Computed values

Calculations on orthorhombic TlLu$_2$F$_7$ (Cmmm) with DFT (r2SCAN) yield an energy of formation of -3.90 eV per atom. Calculations on InCl (Cmcm) with r2SCAN+rVV10 yield an energy of formation of -1.00 eV per atom. Experiment gives InCl (II) a formation enthalpy of -44.5 kcal/mol, or -0.965 eV/atom (298 K). Calculations on Rb3Ni3PtO8 (C2/m) with r2SCAN+U yield an energy of formation of -1.14 eV per atom. With r2SCAN+U, we obtain for rhombohedral Mg$_2$MnCrO$_6$ (R3) an energy of formation of -2.36 eV per atom. Calculations on monoclinic ordered Cs$_{0.5}$Rb$_{0.5}$Sn (C2/c) with DFT (r2SCAN) yield an energy of formation of -0.39 eV per atom. With r2SCAN+rVV10, we obtain for rhombohedral CaEuS$_2$ (R$\bar{3}$m) an energy of formation of -2.47 eV per atom. Calculations on orthorhombic LiLuGeO$_4$ (Cmcm) with DFT (r2SCAN) yield an energy of formation of -2.68 eV per atom. Calculations on RbFePdF6 (Pmmm) with r2SCAN+U yield an energy of formation of -2.33 eV per atom. Calculations on cubic Ba$_2$ScUO$_6$ (Fm$\bar{3}$m) with r2SCAN+U yield an energy of formation of -3.61 eV per atom. With r2SCAN+U, we obtain for monoclinic LiMnVO$_5$ (C2) an energy of formation of -2.16 eV per atom. With DFT (PBE), we obtain for the Ce-Cu-Al compound CeCu2Al7 (Cmmm, orthorhombic) an energy of formation of -0.22 eV per atom. With DFT (r2SCAN), we obtain for triclinic Li$_3$Co$_4$MnO$_8$ (P$\bar{1}$) an energy of formation of -1.66 eV per atom.